Formula	Symmetry	System	observed	Method	Result
orthorhombic HfGeO₄ (hafnium germanate)	Pmn2₁	-	-	CHGNet 0.3.0 (machine-learned potential)	lowest optical-branch frequency at the BZ center (negative for an imaginary mode) 78.28 1/cm
cubic STO	Pm3̄m	under biaxial strain of +2% in the (001) plane, other dimensions fixed	unstrained SrTiO3 (Pm-3m): electronic permittivity = 6.1 (refractive index squared)	LDA	lowest optical-branch frequency at the BZ center (negative for an imaginary mode) -153.8 1/cm; average ε_∞ 6.436
hexagonal SnSeTe	P6₃mc	in the MoSeTe lattice	-	PBE+D3(BJ)	lowest optical-branch frequency at the BZ center (negative for an imaginary mode) 39.28 1/cm
tetragonal SnZnO₂	P4mm	-	-	rVV10	lowest optical-branch frequency at the BZ center (negative for an imaginary mode) 143.5 1/cm